Calculated properties

rev-vdW-DF2 predicts that SrCu (P63/mmc) has an area-normalized exfoliation energy of 42.8 meV Å⁻².

HSE06 gives InLi3K2O4 (P-1) a computed direct gap Eg^dir of 4.17 eV.